Calculated properties

| Formula | System | Theory | Remark | Result |
|---|---|---|---|---|
| wurtzite aluminium nitride | substitutional Ir impurity at the Al site, net magnetization 2 μB (q = -2), 1 μB (q = -3), metastable geometry for q = -3 | HISS | such values missed their lab check | vertical optical transition energy for electron ionization at q = -3 1.75 eV; vertical optical emission energy, defect to valence band, charge -3 before capture 4.87 eV; Franck-Condon photoionization energy for hole release from charge -2 6.59 eV |
| Mg,Nb-codoped polar orthorhombic Hf0.5Zr0.5O2 (Pca2₁) with 6.25% Mg and 12.5% Nb on the cation sites | zero stress, single Hf13Zr13Nb4Mg2O64 SQS, homogeneous polarization switching via Pbcm, O ions crossing the cation planes | r²SCAN+rVV10 | - | average volume per cation in the transition-state structure 32.34 Å3; calculated band gap Eg (at the transition state) 3.03 eV |